Task: estimate the r²SCAN result for DyZn3P3 in P63/mmc.
Answer: electron density-of-states effective mass 1.8 m_e, effective DOS Nc (T = 300 K) 6.1e+19 per cm³, gap to the next-higher conduction band 0.00 eV, mh 0.43 m_e, hole DOS effective mass 0.72 m_e and VB effective density of states at 300 K 1.5e+19 per cm³

Q: What does r²SCAN give for CaPtF6 in R-3?
A: The calculated minimum direct energy gap is 3.25 eV and the calculated Eg^SOC is 2.99 eV.

Q: What does r²SCAN give for TmPt2B in P6222?
A: The optical absorption per unit volume of a small spherical particle in water between 400 and 700 nm is 14 μm²/μm³ and the optical absorption per unit volume of a small spherical particle in water between 700 and 1350 nm is 4.6 μm²/μm³.

Q: What does r²SCAN give for BaSn(OH)6 in P21/c?
A: The elastic modulus c11 is 64.4 GPa, the elastic modulus c12 is 29.1 GPa, the elastic modulus c13 is 32.3 GPa, the elastic modulus c22 is 74.4 GPa, the elastic modulus c23 is 30.0 GPa and the elastic modulus c33 is 76.2 GPa.